First-principles data

Calculations on the (111) surface of Cs2BiF6 (Fm-3m) (10.7 Å film) with LDA (remark: doubtful: the average over energy may be far from the value at the Fermi level itself, and can even change the other way) yield a density of states within about 0.2 eV of the Fermi level of 0.546 states/eV per atom.